H-covered Si(110) surface, apart from the reacting sites, reaction Al(CH3)3(g) → Al(CH3)2* + CH3* (dissociative adsorption) at two bonded surface atoms (bare Si and bare Si), lateral cell area of 1.25 nm² / HSE06-D3(BJ)//r2SCAN+rVV10 with a ωB97M-V cluster correction (remark: not checked against measurements) / pre-reaction adsorption energy, negative when bound: -0.83 eV / reaction energy from separated reactants to product: -2.68 eV